We ran DFT (r2SCAN) on YPt5Al (P4/mmm) and found that its imaginary part of the interband dielectric function at 3 eV is 17 and its imaginary part of the interband dielectric function at 5 eV is 8.7.
We ran DFT (r2SCAN) on Zr6CuSb2 (P-62m) and found that its worst-axis ρ0λ is 46.4 ×10⁻¹⁶ Ω m².